Calculated properties

Task: estimate the hybrid DFT (HSE06) result for trigonal CGe13Si2 (P3m1) ((0001) biaxial strain, ε = -1%).
Answer: density of states N(E) averaged over approximately E_F ± 0.4 eV 0.037 states/eV per atom